{"compound": "fluorinated (110) face of rutile-phase SnO2 carrying 9.3 fluorine atoms per square nanometer", "system": "reaction Sn(hfac)3* + F* → Sn vacancy + SnF(hfac)3(g) at a top Sn atom (originally bonded to 5 O and 1 F), periodic surface cell, 1.29 nm² in area", "method": "rev-vdW-DF2//r²SCAN+rVV10", "remark": "not checked against measurements; a state may be metastable; crowded by its periodic images; sensitive to the slab's thickness", "energy required for desorption of the etch product [eV]": 2.34}
{"compound": "gaseous Ta(tBu)F4", "system": "name: (tert-butyl)tetrafluorotantalum", "method": "ωB97M-V//ωB97X-D3(BJ)", "remark": "not checked against measurements", "VIE [eV]": 10.19, "adiabatic ionization energy [eV]": 8.72, "vertical first electron affinity [eV]": 0.45, "adiabatic electron affinity EA_ad [eV]": 1.04, "vertical detachment energy of the anion [eV]": 1.94}
{"compound": "the reaction CH3CH2CH2N(CH3)CH3* → CH3CHCH2N(CH3)CH3* + H* on Al-terminated θ-CuAl2(001)", "method": "RPBE//rev-vdW-DF2", "remark": "not checked against measurements", "reaction energy at infinite separation of the adsorbed species [eV]": 0.15}
{"compound": "two-atom system of uncharged He and Cu in free space", "system": "lowest-energy electronic solution found, vs. two non-interacting atoms", "method": "scalar-relativistic PBE0", "remark": "not checked against measurements", "interaction energy at a separation of 0.25 Å [eV]": 773.9, "interaction energy at a separation of 0.3 Å [eV]": 497.6, "interaction energy at a separation of 0.35 Å [eV]": 333.1, "interaction energy at a separation of 0.4 Å [eV]": 231.4, "interaction energy at a separation of 0.45 Å [eV]": 166.1, "interaction energy at a separation of 0.5 Å [eV]": 122.5}